We ran hybrid DFT (HSE06) on Ge on N's site in wurtzite AlN in P63mc (charge 0, spin 1/2, about C1 symmetry, nucleus: Al with 3 N at 1.85 to 1.89 Å and 1 Ge at 2.27 Å, 2.27 Å from the atom with the most spin) (remark: the isotropic part lacks core polarization) and found that its isotropic hyperfine parameter a for ²⁷Al is 74.6 MHz and its ²⁷Al dipolar hyperfine coupling b (A_∥ = a_iso + 2b) is 14.1 MHz. When F_O–Hᵢ in α-Al₂O₃ in R3̄c, rhombohedral (charge -1, spin 1/2, about C1 symmetry, nucleus: Al with 1 H at 1.58 Å and 5 O at 1.88 to 2.15 Å, 3.6 Å from the atom with the most spin) is calculated with PBEsol on HSE06 geometries (remark: this charge is never the stable one; the isotropic part lacks core polarization), the isotropic hyperfine parameter a for ²⁷Al is 266 MHz and the ²⁷Al dipolar hyperfine coupling b (A_∥ = a_iso + 2b) is 8.89 MHz.